Computed values

With r2SCAN, we obtain for Ge on the Si site (4-fold site) in Sr2Cu4ZnSi3 (C222) (1 in every 9 substituted) a lattice constant a of 5.949 Å, a lattice constant b of 5.957 Å, a lattice constant c of 9.907 Å, a mean distance from the doped site to its 4 nearest neighbours of 2.517 Å and a change in volume per atom of 0.521 %.
With r2SCAN+rVV10, we obtain for a two-dimensional (2D) nanosheet of stannous sulfide (Cmc21) (3-layer) an ionization potential of 4.83 eV. In the lab, SnS (Pnma) shows an ionisation energy of 4.71 eV (single crystal, 300 K, XPS).
With LDA, we obtain for Co7P4 (P-6m2) a density of states within about 0.4 eV of the Fermi level of 1.026 states/eV per atom, a spin polarisation near the Fermi level of -22.77 % and a largest spin moment on one atom of 0.661 μB.
Calculations on the (100) face of Ba5SSe4 (Immm) (film thickness 9.2 Å) with HISS (remark: doubtful: it includes the strain energy of another functional's geometry) yield a surface energy of 0.66 J/m².
Calculations on ZrTiSe2S2 (P2/m) with GFN1-xTB (tight binding) (remark: doubtful: the gap is so narrow that the bands may be crossed or inverted) yield a theoretical band gap of 0.05 eV.
Calculations on a sheet of Pd3NiSe8 (C2/m) (2 layers) with HSE06+D3(BJ) yield a theoretical band gap of 0.00 eV.
With r2SCAN+rVV10, we obtain for Y6In3O2 (I4/mmm) a volume of 24.3 Å³ per atom.
With HSEsol, we obtain for the (110) face of fergusonite yttrium orthotantalate (C2/c) (film thickness 4.7 Å) an ionization potential of 7.42 eV.
With r2SCAN, we obtain for Pt4Au (C2/m) a density of states within about 0.4 eV of the Fermi level of 1.205 states/eV per atom, a shear modulus (Hill average) of 48.50 GPa, a Young's modulus (Hill average) of 136.4 GPa, a Poisson's ratio (Hill average) of 0.406, a longitudinal speed of sound in a polycrystal of 3.855 km/s and a transverse speed of sound in a polycrystal of 1.532 km/s.
With PBEsol, we obtain for the (0001) face of Sr3MnN3 (P63/m) (film thickness 7.8 Å) (remark: doubtful) a density of states within about 0.2 eV of the Fermi level of 0.607 states/eV per atom and a spin polarisation near the Fermi level of 50.50 %.
With WC, we obtain for the (10-10) face of AgGa3Al (P63mc) (film thickness 5.1 Å) a work function of 4.10 eV.
Calculations on Nb substituting for Ge in rutile GeO2 (P42/mnm) (1 in 8) with optB86b-vdW (remark: doubtful: it includes the strain energy of another functional's geometry) yield a substitution energy of -2.02 eV.
Calculations on the neutral In vacancy (next to 4 Au, 3 In and 3 Sn) in Au4In4Sn3Sb (P1) (36-site supercell, all Δμ = 0 relative to the elemental phases) with PBEsol yield a defect formation energy of 0.62 eV.
With DD-RSH-CAM, we obtain for a neutral O vacancy (next to 5 Ca and 1 Zn) in Ca3ZnO4 (Cmmm) (32-atom cell) a theoretical widest gap near the Fermi level of 3.422 eV and a theoretical gap between filled and empty levels of 3.422 eV.
With HSE06, we obtain for Al on the Si site in TaIrSi (Pnma) (1 in every 8 substituted) a density of states within about 0.4 eV of the Fermi level of 0.239 states/eV per atom.
With r2SCAN+rVV10, we obtain for Hf3ZrSe12 (Cm) an energy of mixing from HfSe3 and ZrSe3 in the P21/m structure of 0.064 meV/atom.
Calculations on the (11-20) surface of InCdTiCl6 (P312) (13.2 Å film) with r2SCAN yield an electron affinity of 4.72 eV.
With PBEsol, we obtain for copper(I) tetracyanoborate (P-43m) a volume of 15.5 Å³ per atom.
With HSE06, we obtain for Sn3Sb2As (I4/mmm) a density of states within about 0.2 eV of the Fermi level of 0.367 states/eV per atom.
With r2SCAN-L, we obtain for Ca substituting for Yb in MgYbGa4 (P-6m2) (1 in 6) (remark: doubtful) a density of states within about 0.4 eV of the Fermi level of 0.188 states/eV per atom.
With HSE06, we obtain for Al4P3N (Pm-3m) (remark: doubtful: it includes the strain energy of another functional's geometry) an energy of mixing from AlN and AlP in the Fm-3m structure of 418.6 meV/atom.
With LDA, we obtain for Ta3Mo3Si8 (Amm2) (remark: doubtful: it includes the strain energy of another functional's geometry) an energy of mixing from Mo3Si4 and Ta3Si4 in the I4/mmm structure of -0.015 meV/atom.
With r2SCAN, we obtain for CaTi2In2Ga2 (Imm2) a transverse speed of sound in a polycrystal of 2.798 km/s and an elastic Debye temperature of 341.1 K.
Calculations on MgRh2NiN (P4/mmm) with PBEsol yield a lattice constant a of 4.040 Å and a lattice constant c of 3.726 Å.
With HSE06, we obtain for the (100) face of FeNbGe2 (P4/nmm) (film thickness 3.6 Å) a density of states within about 0.2 eV of the Fermi level of 0.309 states/eV per atom, a spin polarisation near the Fermi level of 2.70 % and a largest spin moment on one atom of 2.723 μB.
With r2SCAN, we obtain for a neutral In vacancy in Sc3Pt4In (R-3m) (32-atom cell) a density of states within about 0.4 eV of the Fermi level of 0.492 states/eV per atom.
Calculations on As on the N site (site 1 of 3) in Ba5CrN5 (C2/m) (1 in every 20 substituted) with HSE06 yield a substitution energy of -0.71 eV.
Calculations on a neutral W-on-Ta antisite in TaW5Mo2 (Pbam) (32-site supercell, all Δμ = 0 relative to the elemental phases) with PBEsol yield a defect formation energy of 0.45 eV.
With vdW-DF3-opt1, we obtain for YTaGe (P4/nmm) (remark: doubtful: it includes the strain energy of another functional's geometry) an energy of formation of -0.64 eV per atom.
Calculations on a sheet of LaI3 (Cmcm) (1 layer) with HISS yield an electron affinity of 3.61 eV.
Calculations on murdochite-type Mg6MnO8 with PET-OMat-S (machine-learned potential) yield a bulk modulus of 135 GPa.
Calculations on a neutral Zr vacancy (next to 8 Fe and 6 Zr) in Zr3Fe2Rh (P4/mmm) (24-atom cell, from the pure elements) with r2SCAN yield a defect formation energy of 3.71 eV.